1. interstitial C in a bcc Mo Σ27 (1 -4 1)/(-11 -4 5) asymmetric GB with 35.4° misorientation, position 1 in the MLIP stability order of 67 sites (most stable = 1), coverage of 0.79 solute atoms per nm²: r2SCAN meta-GGA (remark: not checked against measurements; the solute changed the boundary's structure) segregation energy, E_seg = E(segregated) − E(most stable site in bulk Mo) -2.49 eV